Q: What does GGA-PBEsol give for SrAu2AgZn2 (P-3m1)?
A: The elastic constant C33 is 71.59 GPa, the elastic constant C44 is 26.39 GPa, the Poisson's ratio (Hill average) is 0.330, the longitudinal speed of sound in a polycrystal is 3.305 km/s, the transverse speed of sound in a polycrystal is 1.665 km/s and the elastic Debye temperature is 204.6 K.